Simulation summary

orthorhombic ThPtCd (space group #62) by r2SCAN meta-GGA → ΔE_f -0.92 eV/atom
monoclinic Ba6AgInN2 (space group #8) by r2SCAN meta-GGA → calculated density 5.00 g/cm^3, cohesive energy 3.23 eV/atom, total density of states (TDOS) at E_F 0.524 per eV per atom
monoclinic CsBiO2 (space group #15) by r2SCAN meta-GGA → ΔE_f -1.45 eV/atom
orthorhombic germanium(IV) sulfide by r2SCAN meta-GGA → ion-clamped dielectric constant (r²SCAN) 4.84
LiSrIn4 (space group Cmcm) by r2SCAN meta-GGA → hyperbolic bandwidth 0.00 eV, chroma in the L*a*b* color space 2, lightness L* 89, color coordinate a* 1, CIE 1976 colour parameter b* 2, plasma energy (minimum over polarisation directions) 3.80 eV
triclinic CdTh(PO4)2 (space group #2) by r2SCAN meta-GGA → bulk modulus B 137 GPa
tetragonal calcium metaphosphate (space group #96), spin-restricted by r2SCAN meta-GGA → ΔE_f -2.69 eV/atom; vs experiment: CaP2O6 (amorphous): formation enthalpy = -587 kcal/mol, or -2.828 eV/atom (298 K)
hexagonal sodium peroxide (space group #189) by r2SCAN meta-GGA → ε_∞ 2.36, frequency of the lowest Γ-point optical mode 163 cm-1, highest zone-centre vibrational frequency including the LO shift 861 cm-1, average frequency ω_avg of the polar lattice vibrations 250 cm-1
tetragonal LiCa4Sb2N (space group #119) by r²SCAN, without spin-orbit coupling, averaged at 300 K → average effective mass of holes 0.33 m₀
tetragonal AgHgTaSe4 (space group #82) by HSE06 hybrid DFT → ΔE_f -0.46 eV/atom
K2LuScS4 (space group P-3m1) by derived from a calculation of effective masses (r²SCAN on HSE06's structure, without spin-orbit coupling) → electron–hole mass asymmetry at the r²SCAN level (larger mean mass divided by smaller) 1.12
NbZnSb (space group P4/nmm) by PBEsol, Reuss's bound at 300 K → bulk modulus in the Reuss approximation at 300 K calculated with the PBEsol functional 111.7 GPa
orthorhombic Cd(HCO2)(OH) (space group #31), gap: HSE06, wavelength: 589, thickness: 500 by r²SCAN with independent particles and HSE06's gap, at long wavelengths → n(0) (IPA) 1.69, static birefringence Δn (IPA) 0.169
tetragonal Sr2BeN2 (space group #139), temperature: 300, doping: 20 by a constant relaxation time in r²SCAN with spin-orbit coupling → n-type Seebeck coefficient S (CRTA, n = 10²⁰ cm⁻³, T = 300 K) -49 uV/K, thermopower at 300 K for hole doping of 10²⁰ cm⁻³ within the constant scattering time approximation 210 uV/K
Li2SrGeS4 (space group I-42m) by HSE06 hybrid DFT → theoretical band gap E_g 3.24 eV; vs experiment: band gap = 3.75 eV (tetragonal)
monoclinic Bi2InS4Cl (space group #12) by derived from perturbation theory for the dielectric response (r²SCAN) → maximum principal refractive index n_max 3.15, ⟨Z*⟩(In) 4.04 e
orthorhombic CsAuTe (space group #51) by r2SCAN meta-GGA → total magnetic moment per atom 0.00 μB per atom
monoclinic NbVO5 (space group #9) by r2SCAN meta-GGA → calculated density 3.69 g/cm^3, energy relative to competing phases 22 meV per atom, cohesive energy 6.31 eV/atom
monoclinic TlBiO2 (space group #6) by HSE06 hybrid DFT → cell volume per atom 22.2 Å³ per atom
K3ReH6 (space group Fm-3m) by r2SCAN meta-GGA → total magnetic moment per atom 0.00 μB per atom
monoclinic Li2CrF5 (space group #12) by r²SCAN+U → calculated density 3.02 g/cm^3, energy relative to competing phases 67 meV per atom
tetragonal Li6NiZn2Si3 (space group #119) by r2SCAN meta-GGA → total magnetic moment per atom 0.00 μB per atom
monoclinic Sr2ZnTeO6 (space group #12) by r²SCAN, of the electrons alone, at long wavelengths → n 1.981, birefringence 0.013
tetragonal NaMgAs (space group #129) by r2SCAN meta-GGA → minimum vertical gap E_g,dir of the model's initial r²SCAN bands 1.68 eV
orthorhombic Ca2AuN (space group #63) by r²SCAN+rVV10 → principal plasma energy ratio ħω_p,mid/ħω_p,max 0.72
orthorhombic CaPtCd (space group #62) by r2SCAN meta-GGA → spin polarization P of the electric current (P < 0 for minority spin) 0.0 %, largest plasma frequency divided by the smallest 1.07
PbS (space group Cmcm) by r2SCAN meta-GGA → total magnetic moment per atom 0.00 μB per atom
orthorhombic LiSi2P3 (space group #44) by r2SCAN meta-GGA → ΔE_f -0.38 eV/atom
rhombohedral RbIrTe2 (space group #166) by r²SCAN+rVV10 → cell volume per atom 28.9 Å³ per atom
orthorhombic NaPb2SbS4 (space group #42) by r²SCAN with spin-orbit coupling → uniaxial spin fraction at the CB edge (r2SCAN) 96 %, CBM spin splitting (r2SCAN) 88 meV, uniaxial share of the spin texture around the valence band maximum, calculated with r2SCAN 66 %, VBM spin splitting (r2SCAN) 60 meV, r²SCAN conduction-band-edge Rashba constant 1.51 eV Å
triclinic NaHg2AlBr6 (space group #1) by r²SCAN+rVV10 → calculated density 4.90 g/cm^3, energy relative to competing phases 35 meV per atom, cohesive energy 2.57 eV/atom
monoclinic Mg4Tl3Ge4 (space group #12) by r²SCAN, for the best-conducting or the mean polarisation → lowest plasmon energy for the most conductive or the average polarisation 13.12 eV